- α-cristobalite SiO2(101) with a single-silanol density of 4.9 nm⁻², reaction Ge-O-H* + TiCl4 → Ge-O-TiCl3* + HCl (next cycle's ligand exchange; following O-H* + GeCl4 → O-GeCl3* + HCl and then O-GeCl3* + H2O → O-GeCl2(OH)* + HCl and then O-GeCl2(OH)* + H2O → O-GeCl(OH)2* + HCl and then O-GeCl(OH)2* + H2O → O-Ge(OH)3* + HCl; the grafted Ge is bonded to one O of the surface), in-plane supercell area of 1.63 nm²: r2SCAN+rVV10 H-Cl distance at the transition state (a bond that the reaction forms) 1.46 Å, Ti-O distance at the transition state (a bond that the reaction forms) 1.88 Å, O-H distance at the transition state (a bond that the reaction breaks) 1.31 Å, Ti-Cl distance at the transition state (a bond that the reaction breaks) 2.76 Å, lower bound on the transition state's imaginary frequency 615 cm-1